Computed values

Formula  Symmetry  Case  Method  Remark  Result
orthorhombic TiPtSi  #62  titanium-site zirconium (Zr_Ti), 1/8 substitution  PBEsol  -  substitution energy -0.33 eV
Ti4GaAlN2  P-6m2  neutral O interstitial, 32-atom cell  r2SCAN  -  maximum host-atom displacement 0.334 angstrom
tetragonal BaCa2Mg  #99  (110) facet, thickness t = 5.8 Å  HSE06  doubtful: it includes the strain energy of another functional's geometry  surface formation energy 0.41 J/m^2
tetragonal Ga2Te5  #87  gallium-site silver (Ag_Ga), 1/8 substitution  r2SCAN  -  lattice parameter along the a axis 8.027 angstrom; unit-cell edge length c 7.029 angstrom; average bond length at the dopant site (4 nearest neighbors) 2.774 angstrom; ΔV_atom/V_atom -1.289 %